First-principles data

- gas-phase reaction Al(N(CH3)2)F2 → AlHF2 + CH3NCH2: ωB97M(2)//PBE0-D3(BJ) (remark: the same calculation in ωB97M-V missed its lab check on main-group barriers; the saddle lies below the separated products) ΔH‡ at 298 K for one step 167.8 kJ mol⁻¹
- gaseous CHF2Br, name: bromodifluoromethane: ωB97M-V//ωB97X-D3(BJ) IP_vert 11.32 eV, adiabatic ionization energy 10.88 eV
- β-Ga2O3 (C2/m), interstitial Ga, charge +1: DFT (r2SCAN) (remark: such values missed their lab check, which had only other elements) initial-state Ga 2p core-level binding-energy shift relative to the perfect crystal, averaged over 2 atoms 3.7 Å from the defect center 0.56 eV
- amorphous SiO2 with 4.1 OH per nm², surface O atom (bonded to Si; accepting an H bond from N, accepting an H bond from O; 0.4 Å below the adsorbate-free surface's top heavy atom) beside reacted HNMe2 (turned into C2H8N (with H from the slab, with no bond to the surface)), coverage 0.69 per nm²: r2SCAN+rVV10 (remark: one small patch, and a learned potential made the glass; the surface is metastable, as it has a lower form; other products may be lower) O–Si bond length 1.58 angstrom, H-to-acceptor distance in the hydrogen bond received from oxygen 1.67 angstrom, H-to-acceptor distance in the hydrogen bond received from nitrogen 1.33 angstrom
- amorphous In-Ga-Zn oxide (In:Ga:Zn = 2:2:1), O atom (bonded to 2 In and 1 Zn; 3.54 Å from the defect) at interstitial H (charge +1; as a hydroxyl; nearest metals Ga at 2.5 Å, Zn at 2.6 Å, In at 2.8 Å, In at 2.8 Å and In at 3.0 Å): LAK on r2SCAN geometries (remark: such values missed their lab check; a learned potential made the glass) ¹⁷O C_Q 4.32 MHz
- aqueous [TeO2F2(OH)2]²⁻, octahedral, singlet: ωB97M-V/SMD//B3LYP-D4 with 12 explicit outer waters net IAO charge on the outer-sphere waters -0.55 e
- single Mo adatom on the Co(0001) surface alloy with 25 at.% Ti in the outermost layer: r2SCAN+rVV10 (remark: not checked against measurements; the added element's arrangement is assumed) hopping barrier along the easiest diffusion direction 0.895 eV, activation barrier for atomic exchange between the adatom and the surface layer 1.564 eV
- SrPd2Bi2 (P21/m), r2SCAN structure, axes b < a < c: hybrid DFT (HSE06) (remark: without dispersion, so weakly bound layers or chains may lie too far apart) Fermi velocity averaged over the Fermi surface 7.03 ×10⁵ m/s
- Bi-doped InAs (F-43m, 5.6×10²⁰ cm⁻³, 3.12% of As sites substituted), ordered doping with neutral centers, lattice parameters constrained to undoped r2SCAN+rVV10 values, excluding spin-orbit coupling: TASK on r2SCAN geometries (remark: not checked against measurements) CB velocity ratio (doped/undoped, corrected for zone folding, at the E_F expected for 1 e⁻ per dopant) 1.01, retained spectral weight (unfolded conduction band, at the level for 1 electron/dopant) 97 %, proportion of conduction-band wavefunction weight on Bi sites at E_F assuming one electron per dopant 1.3 %, site-projected conduction-band weight (replaced atom, before doping, at the level reached with one electron per dopant) 1.3 %
- Zn0.67Mg0.33O with 16.7% cation-site Be doping in the layered-hexagonal (h-BN-type) phase, layers held planar, zero external stress, random alloy modelled by one Zn24Mg16Be8O48 SQS: HSE06 on r2SCAN+rVV10 geometries (remark: this method missed its lab check) theoretical electronic band gap (counting any defect levels) 3.65 eV
- gaseous phosphorus trichloride (PCl3), P atom (bonded to 3 Cl), isolated molecule: r2SCAN on r2SCAN+rVV10 geometries ground-state QTAIM charge of P 1.60 e, final-state partial charge on P from Bader analysis, including the charge of the core hole 1.00 e
- the reaction SiCl2OC(CH3)(CHC(CH3)(O))* → SiClOC(CH3)(CHC(CH3)(O))* + Cl* on Si-terminated CoSi2(111): harmonic transition-state theory on r2SCAN+rVV10//rev-vdW-DF2 (remark: the same calculation in rev-vdW-DF2 missed its lab check on barriers) 200 °C forward rate constant, log10(k/s⁻¹) 9.9, 300 °C forward rate constant, log10(k/s⁻¹) 10.4, 400 °C forward rate constant, log10(k/s⁻¹) 10.8, log10 of the backward rate constant in site⁻¹ s⁻¹ at 300 °C and unit coverages 10.5